Computed values

When Ga$_{4}$Se$_{3}$S (space group P3m1) is calculated with HSE06 hybrid DFT, the calculated least direct gap is 2.11 eV.
We ran HSE06 hybrid DFT on CsMgAuS$_{2}$ (space group Cmme) and found that its calculated least direct gap is 3.04 eV.
We ran HSE06 hybrid DFT on silver(III) fluoride (space group R-3c) and found that its calculated least direct gap is 2.38 eV and its density is 4.49 g/cm³.
We ran r²SCAN+rVV10 on K$_{4}$PtTe$_{2}$ (space group R-3m) and found that its calculated least direct gap is 1.68 eV.
When strontium ferrate(VI) (space group I4$_{1}$/amd) is calculated with r²SCAN+U, the calculated least direct gap is 1.85 eV.
When Sc$_{2}$O$_{2}$ClF (space group Pmmn) is calculated with HSE06+D3, the calculated least direct gap is 6.05 eV, the density is 3.34 g/cm³ and the energy above competing phases is 45 meV/atom.
We ran GGA-PBE on Li$_{2}$Ta$_{2}$Ir$_{3}$Al (space group R3m) and found that its calculated least direct gap is 0.56 eV.
When double perovskite SFWO is calculated with r²SCAN+U, the calculated least direct gap is 1.74 eV.